Computed values

When Pd9Cu3B5 (P-62m, no. 189) is calculated with DFT-r2SCAN, the average Bader volume of Pd is 14.8 Å^3, the average Bader volume of Cu is 11.4 Å^3 and the average Bader volume of B is 7.2 Å^3.
When NaCdScF6 (P42nm) is calculated with DFT-r2SCAN, the principal component of the electric field gradient at the sodium site is 0.57 ×10²¹ V/m², the asymmetry parameter of the electric field gradient at Na is 0.87, the abs(C_Q) for Na is 1.44 MHz, the position of the highest-frequency peak in the sodium NQR spectrum is 0.804 MHz, the principal component of the electric field gradient at the cadmium site is 4.52 ×10²¹ V/m² and the asymmetry parameter of the electric field gradient at Cd is 0.07.
When Sc2AuZn2 (I4mm) is calculated with DFT-r2SCAN, the cell volume per atom is 17.8 Å³ per atom.
We ran DFT-r2SCAN on AgPdRhO4 (Imma, no. 74) and found that its bulk modulus K is 165 GPa.
We ran r²SCAN+rVV10 on Cs2Rb2BeAs2 (R-3m, no. 166) and found that its formation energy is -0.55 eV atom⁻¹.
We ran DFT-r2SCAN on Au2InSb (Pm, no. 6) and found that its product of resistivity and electron mean free path along the least favourable axis is 12.8 ×10⁻¹⁶ Ω m².
We ran DFT-r2SCAN on Sb-121 Mossbauer data on Er3Pd8Sb4 (Fm-3m, no. 225) and found that its average isomer shift relative to InSb is 2.49 mm/s.
We ran DFT-r2SCAN on Pt6AuGa (P4/mmm, no. 123) and found that its ε″ (interband, 0.5 eV) is 90, its ε″ (interband, 0.75 eV) is 63, its ε″ (interband, 1 eV) is 38, its ε″ (interband, 1.25 eV) is 32, its ε″ (interband, 1.5 eV) is 27 and its ε″ (interband, 2 eV) is 22.
We ran DFT-r2SCAN on Ti3BO (Cmcm, no. 63) and found that its bare Drude plasma energy is 3.08 eV, its unscreened plasma energy (minimum over polarisation directions) is 2.73 eV, its lowest plasmon energy is 12.99 eV, its solar absorptance at zero transmittance is 46 %, its luminous transmittance T_lum for a 10 nm thin film is 27 % and its spectral width of the hyperbolic regime is 0.00 eV.
We ran r²SCAN shifted to the HSE06 gap+SOC on Cs2K2PuO6 (C2/m, no. 12) and found that its 589 nm refractive index along an indicatrix axis inclined at 5° to a is 1.89, its refractive index at 589 nm approximately along c* is 1.92 and its index of refraction along b at a wavelength of 589 nm is 1.93.
When Ca6N3HBr2 (P-3m1) is calculated with DFT-r2SCAN, the ratio of bulk to shear moduli (K/G) is 1.45, the longitudinal speed of sound is 5.88 km/s, the transverse speed of sound is 3.52 km/s, the average speed of sound is 3.90 km/s, the Θ_D is 436 K and the minimum lattice thermal conductivity is 1.0 W m⁻¹ K⁻¹.
When Ca2Au4In3 (Cmce, no. 64) is calculated with DFT-r2SCAN, the real part of the dielectric function at 633 nm is -17 and the ε″(633 nm) is 15.
When Y2Ir3PdGa4 (P-4m2) is calculated with DFT-r2SCAN, the formation energy is -0.82 eV atom⁻¹.
When Mg2ZrGa (P4/mmm, no. 123) is calculated with DFT-r2SCAN, the ε″ (interband, 0.5 eV) is 28, the ε″ (interband, 0.75 eV) is 22, the ε″ (interband, 1 eV) is 22, the ε″ (interband, 1.25 eV) is 24, the ε″ (interband, 1.5 eV) is 21 and the ε″ (interband, 2 eV) is 15.
We ran DFT-r2SCAN on Sc4Pd3Zn2 (C2/m) and found that its cell volume per atom is 17.9 Å³ per atom.
When Cs2KSn2Cl7 (I4/mmm, no. 139) is calculated with r²SCAN+SOC, the bandgap (r2SCAN, SOC included) is 1.32 eV.